{"compound": "TaNbVN3", "space_group": "P-6", "method": "PBEsol", "calculated band gap [eV]": 0.00}
{"compound": "α-quartz germanium(IV) oxide", "measured": "band gap 6.6 eV (hexagonal, quartz type)", "method": "PBE", "calculated band gap [eV]": 3.42}